First-principles data

| compound | space group | system | theory | remark | result |
|---|---|---|---|---|---|
| YbSn3 | - | (111) film, about 11 Å thick, with Pb for the outermost Sn | DFT (PBEsol) | doubtful | DOS within ~0.2 eV of E_F 0.449 states/eV per atom |
| (100) MnCoNi2 surface | I4/mmm | thickness t = 3.5 Å | DFT (LDA) | - | DOS within ~0.2 eV of E_F 1.326 states/eV per atom; spin polarization near E_F -64.37 %; maximum site-projected spin moment 3.877 Bohr magnetons |
| LaPt3Al2 | Cmcm | (110) surface, 19.0 Å film | r2SCAN+SOC | - | DOS within ~0.2 eV of E_F 0.476 states/eV per atom |
| FeAu4 | - | (101)-oriented film, ~8 Å thick ({551} of the parent cubic lattice), outermost Au replaced by Hg | rMS-RPBEl | - | DOS within ~0.2 eV of E_F 0.477 states/eV per atom; spin polarization near E_F -31.94 %; maximum site-projected spin moment 3.110 Bohr magnetons |
| (110) V9Mo2 surface | C2/m | thickness t = 11.9 Å | DFT (PBEsol) | - | DOS within ~0.2 eV of E_F 1.345 states/eV per atom |
| TiNbCAs | P-6m2 | - | rMS-RPBEl | - | DOS within ~0.2 eV of E_F 0.308 states/eV per atom |
| (110) Ir2Co3 surface | I4/mmm | thickness t = 5.6 Å | hybrid DFT (HSE06) | - | DOS within ~0.2 eV of E_F 0.426 states/eV per atom; spin polarization near E_F -16.60 %; maximum site-projected spin moment 2.150 Bohr magnetons |
| rhenium trioxide (ReO3) | P6/mmm | (10-10) slab, thickness t = 12.3 Å | vdW-DF-cx | - | DOS within ~0.2 eV of E_F 0.259 states/eV per atom |